compound & symmetry & method & remark & magnetic moment [μB per atom] \\
\hline
cubic OsGa & Pm$\bar{3}$m & r²SCAN & - & 0.00 \\
monoclinic Cu$_3$TaTeSe$_2$S & Cm & HSE06 & - & 0.00 \\
ScZrN2 & R-3m & r²SCAN & - & 0.00 \\
cubic KMgBO$_3$ & P2$_1$3 & r²SCAN & - & 0.00 \\
γ-MoC & P-6m2 & r2SCAN+rVV10 & - & 0.00 \\
hexagonal ThMn$_2$Co$_3$ & P6/mmm & r²SCAN & - & 1.73 \\
Sc6As5Te & C2/m & PBEsol & - & 0.00 \\
tetragonal Nb$_4$Co$_4$Si$_7$ & I4/mmm & r²SCAN & - & 0.00 \\
Nb3Si & I-4 & r²SCAN & - & 0.00 \\
monoclinic La(CN$_2$)Cl & P2$_1$/m & r²SCAN & - & 0.00 \\
tetragonal Sr$_7$Bi$_3$O$_2$ & I4/mmm & r2SCAN+rVV10 & - & 0.00 \\
tetragonal Ag$_2$InGaSe$_4$ & I$\bar{4}$ & HSE06 & - & 0.00 \\
La2Ni3 & Cmce & r²SCAN & - & 0.00 \\
tetragonal BiAlTeCl$_4$ & I$\bar{4}$ & r²SCAN & - & 0.00 \\
ErNi5H6 & P3m1 & r²SCAN & 4f moments left out; the magnetic order is undecided & 0.06 \\
rhombohedral CaGe(BO$_3$)$_2$ & R$\bar{3}$ & r²SCAN & - & 0.00 \\